Computed values

[DFT-r2SCAN] Fe5Ga in P4/mmm, no. 123: net moment = 2.16 μB/atom
[DFT-HSE06] ClCs2CuI5Mn in Fmm2, no. 42, spin spiral, turn angle 120°: net moment = 0.00 μB/atom
[rMS-RPBEl] CrAu3 in P63/mmc, spins up-down-up-down: net moment = 0.00 μB/atom
[DFT-r2SCAN] BaMnNiAs2 in I-4m2, spins up-up-down: net moment = 0.20 μB/atom
[DFT-r2SCAN] CCo6Hf2 in Fm-3m, no. 225: net moment = 0.22 μB/atom
[v2-sregTM] CrInPt2 in P4/mmm, no. 123: net moment = 0.00 μB/atom
[DFT-r2SCAN] BaNiO6SrV in F-43m, no. 216: net moment = 0.10 μB/atom
[rMGGAC] CrPd2 in Fmmm, no. 69: net moment = 0.00 μB/atom
[r²SCAN+SOC] CoAg2Cu in P4/mmm: net moment = 0.49 μB/atom
[PBEsol+SOC] EuO6SrTi2 in I-42m, no. 121, external pressure of 4 GPa: net moment = 0.67 μB/atom
[DFT-HSE06] Sr3Fe2CuO8 in Pmmm: net moment = 0.61 μB/atom
[MVS] FeCoNi2 in Imm2: net moment = 1.53 μB/atom